DFT results

- LaGdGa2Al6 in Amm2: r2SCAN meta-GGA mean atomic volume 20.1 Å³ per atom
- Cd4LaY in F-43m: HSEsol mean atomic volume 24.3 Å³ per atom